DFT results

indium phosphide in F-43m, antiphase boundary with (112) as its boundary plane, after in-plane rigid-body translation from the ideal structure, average of two inequivalent boundaries
functional: PBEsol on r2SCAN geometries
remark: not checked against measurements; the two boundaries charge each other, so it depends on their spacing
fault energy per unit area: 601 mJ/m²

reaction Ru(C6H6)(chd)(g) + 24 N2O(g) → Ru(s) + 12 CO2(g) + 7 H2(g) + 24 N2(g), chd: 1,3-cyclohexadiene
functional: CCSD(T) with measured sublimation enthalpies
ΔHr at 298 K: -72.75 eV

Ti-doped m-ZrO2 (P21/c), 9.38 cat% Ti, zero stress, one Zr29Ti3O64 special quasirandom structure (SQS)
functional: HSE06 on r2SCAN+rVV10 geometries
remark: not checked against measurements
ΔE vs. Pca2_1: -60.3 meV per formula unit

polar o-ZrO2 with 3.12% of the cations replaced by Sr and 1.56% of the O sites left vacant as compensation, (001) thin film, in-plane biaxial strain -3%, one Zr31SrO63 quasirandom supercell, homogeneous ferroelectric switching along the Pbcm path in which O²⁻ penetrates the cation planes
functional: DFT (PBEsol)
remark: the same calculation in r2SCAN+rVV10 missed its lab check; real films switch at far lower fields
intrinsic Ec from the steepest slope of the path (forward): 15.3 MV/cm
Ec (intrinsic, max. path slope, backward): 17.8 MV/cm